Computed values

formula, symmetry, case, theory, remark, "formation energy relative to the most stable B site in the extreme Si-rich limit, where a native defect has zero formation energy [eV]"
NbSi2, P6222, B on Si's site, RPBE, not checked against measurements, 1.89